intermetallic Ti$_{3}$FePd$_{12}$ (P4/mmm, No. 123); r2SCAN; mean Bader basin volume (Ti): 9.5 Å³; mean Bader basin volume (Fe): 11.2 Å³; mean Bader basin volume (Pd): 16.3 Å³
intermetallic ScMgZrAg (P4mm, No. 99); r2SCAN; mean Bader basin volume (Sc): 13.4 Å³; mean Bader basin volume (Mg): 10.1 Å³; mean Bader basin volume (Zr): 31.9 Å³; mean Bader basin volume (Ag): 29.4 Å³
BaNaO$_{9}$P$_{3}$ (P2$_{1}$2$_{1}$2$_{1}$, No. 19); r2SCAN; mean Bader basin volume (Na): 8.6 Å³; mean Bader basin volume (Ba): 24.3 Å³; mean Bader basin volume (P): 2.9 Å³; mean Bader basin volume (O): 16.9 Å³
intermetallic Hf2AlBi3 (P-4m2); r2SCAN; mean Bader basin volume (Hf): 16.9 Å³; mean Bader basin volume (Al): 16.9 Å³; mean Bader basin volume (Bi): 31.3 Å³
GdLa$_{2}$O$_{7}$Sb (Imma, No. 74); r2SCAN; mean Bader basin volume (La): 18.6 Å³; mean Bader basin volume (Gd): 14.7 Å³; mean Bader basin volume (Sb): 9.2 Å³; mean Bader basin volume (O): 14.6 Å³
intermetallic VPd$_{4}$Al (P4/mmm, No. 123); r2SCAN; mean Bader basin volume (V): 10.4 Å³; mean Bader basin volume (Pd): 17.8 Å³; mean Bader basin volume (Al): 5.3 Å³
Y3Ni2 (R-3); r2SCAN; mean Bader basin volume (Y): 19.5 Å³; mean Bader basin volume (Ni): 26.6 Å³
SrIrZn2Ga (P4/mmm); r2SCAN; mean Bader basin volume (Sr): 21.0 Å³; mean Bader basin volume (Ir): 26.7 Å³; mean Bader basin volume (Zn): 20.6 Å³; mean Bader basin volume (Ga): 22.1 Å³
intermetallic TiNb$_{10}$ (C2/m, No. 12); r2SCAN; mean Bader basin volume (Ti): 12.0 Å³; mean Bader basin volume (Nb): 18.5 Å³
intermetallic LaCu$_{8}$Al$_{4}$ (I4/mmm, No. 139); r2SCAN; mean Bader basin volume (La): 20.2 Å³; mean Bader basin volume (Cu): 16.0 Å³; mean Bader basin volume (Al): 10.1 Å³
intermetallic La$_{3}$IrGa$_{3}$Sn$_{2}$ (P$\bar{6}$2m, No. 189); r2SCAN; mean Bader basin volume (La): 23.5 Å³; mean Bader basin volume (Ir): 25.9 Å³; mean Bader basin volume (Ga): 20.2 Å³; mean Bader basin volume (Sn): 33.1 Å³
francium sodium molybdenum chloride (Fr$_{2}$NaMoCl$_{6}$) (Fm$\bar{3}$m, No. 225); r2SCAN+U+rVV10; mean Bader basin volume (Fr): 39.7 Å³; mean Bader basin volume (Na): 8.9 Å³; mean Bader basin volume (Mo): 14.0 Å³; mean Bader basin volume (Cl): 30.5 Å³
Tl2AcSbTe4 (P2/m); r2SCAN+rVV10; mean Bader basin volume (Tl): 33.0 Å³; mean Bader basin volume (Ac): 27.3 Å³; mean Bader basin volume (Sb): 26.7 Å³; mean Bader basin volume (Te): 43.6 Å³
intermetallic Hf$_{4}$CoPt (I422, No. 97); r2SCAN; mean Bader basin volume (Hf): 17.6 Å³; mean Bader basin volume (Co): 18.6 Å³; mean Bader basin volume (Pt): 24.9 Å³
C6H5Cl3Se (P-1); r2SCAN+rVV10; mean Bader basin volume (C): 11.0 Å³; mean Bader basin volume (H): 6.2 Å³; mean Bader basin volume (Se): 16.6 Å³; mean Bader basin volume (Cl): 29.3 Å³
LiCaSi2 (Pnma); r2SCAN; mean Bader basin volume (Li): 3.7 Å³; mean Bader basin volume (Ca): 14.6 Å³; mean Bader basin volume (Si): 31.0 Å³
intermetallic NbRhGa (P6$_{3}$/mmc, No. 194); r2SCAN; mean Bader basin volume (Nb): 13.9 Å³; mean Bader basin volume (Rh): 18.0 Å³; mean Bader basin volume (Ga): 13.3 Å³
CdI2-type O$_{2}$Pt; r2SCAN+rVV10; mean Bader basin volume (Pt): 13.2 Å³; mean Bader basin volume (O): 10.4 Å³
CaO$_{4}$S (I4$_{1}$/amd, No. 141); r2SCAN; mean Bader basin volume (Ca): 11.4 Å³; mean Bader basin volume (S): 3.3 Å³; mean Bader basin volume (O): 14.9 Å³
FGdO$_{3}$Se (P$\bar{1}$, No. 2); r2SCAN; mean Bader basin volume (Gd): 14.6 Å³; mean Bader basin volume (Se): 17.9 Å³; mean Bader basin volume (O): 16.8 Å³; mean Bader basin volume (F): 18.0 Å³
As$_{2}$Cr$_{2}$HNa$_{2}$ (I4/mmm, No. 139); r2SCAN; mean Bader basin volume (Na): 9.4 Å³; mean Bader basin volume (Cr): 11.7 Å³; mean Bader basin volume (As): 33.8 Å³; mean Bader basin volume (H): 6.4 Å³
intermetallic Mo$_{2}$Rh$_{9}$Ir (P$\bar{1}$, No. 2); r2SCAN; mean Bader basin volume (Mo): 12.4 Å³; mean Bader basin volume (Rh): 14.2 Å³; mean Bader basin volume (Ir): 15.7 Å³
intermetallic Mg$_{5}$AgAl (C2/c, No. 15); r2SCAN; mean Bader basin volume (Mg): 11.0 Å³; mean Bader basin volume (Ag): 43.4 Å³; mean Bader basin volume (Al): 44.4 Å³
ordered HfGa$_{0.75}$Al$_{0.25}$ (Pmm2, No. 25); r2SCAN; mean Bader basin volume (Hf): 16.5 Å³; mean Bader basin volume (Ga): 22.0 Å³; mean Bader basin volume (Al): 17.2 Å³